{"formula": "Pt₂MgCa₂", "case": "(100) film, ≈9 Å thick, Ca → Sr substitution at the outermost Ca sites", "xc": "r2SCAN", "work function [eV]": 2.8}
{"formula": "Cu₄NiIr(101) slab", "sg": "P4/mmm", "case": "10.1 Å thick", "xc": "BEEF-vdW", "work function [eV]": 4.9}